Simulation summary

[optB86b-vdW] R-type MoS₂ homobilayer with AbA AbA stacking, under 1 GPa of vertical compressive stress, atomic planes lettered upward, capitals mark anions (remark: not checked against measurements; sensitive to the choice of valence shells): energy (enthalpy) difference with respect to the AbA BcB configuration = 100.89 meV per unit cell, interlayer distance between facing atomic planes = 3.508 Å
[r2SCAN+rVV10] midpoint geometry between the AbA-BcB and AbA-CaC stacking orders of R-type bilayer WS₂, under 2 GPa of vertical compressive stress, atomic planes lettered upward, capitals mark anions (remark: not checked against measurements): energy (enthalpy) difference with respect to the AbA BcB configuration = 24.55 meV per unit cell, interlayer distance between facing atomic planes = 3.026 Å